- TiScP (P4/nmm, no. 129): MS-PBEl formation energy -1.15 eV atom⁻¹
- Ga₂In₂SbAs₃ (P3m1, no. 156): r²SCAN formation energy -0.34 eV atom⁻¹
- CoMo₂B₂ (Immm, no. 71): HSE (remark: doubtful: it includes the strain energy of another functional's geometry) formation energy -0.38 eV atom⁻¹
- SnCuYS₃ (P2₁/m, no. 11): HSE formation energy -1.20 eV atom⁻¹